Crystal; Theory; Remark; Electron barrier [eV]; Hole barrier [eV]
Ta3B4/c-BN (110) Schottky junction; r²SCAN with HSE06 band edges; this method failed its lab check; 2.94; 2.84
Pt2Si/Si (110) Schottky junction, with segregated Hf; r²SCAN with HSE06 band edges; this method failed its lab check; 0.71; 0.41
PdSi/Ge (110) Schottky junction; r²SCAN with HSE06 band edges; -; 0.71; -0.06
Cmcm TiSi2(010) on I4/mmm Sr4As2O(001); r²SCAN+rVV10 with HSE06 band edges; this method failed a lab check: a barrier's change between two metals on one substrate; 0.20; 1.55
Ca2In/AlGaN2 (0001) Schottky junction; r²SCAN with HSE06 band edges; this method failed its lab check; 1.87; 2.32
Ho0.9Ti0.1O1.55/Ge insulator-semiconductor interface; r²SCAN with hybrid band edges; "a learned potential made the glass; this method failed its lab check; 4f levels left out"; 2.555; 2.584
YSi/Si (111) Schottky junction, with segregated Sc; r²SCAN with HSE06 band edges; this method failed its lab check; 0.45; 0.67
Rh2P/Si (110) Schottky junction; r²SCAN with HSE06 band edges; this method failed its lab check; 0.64; 0.47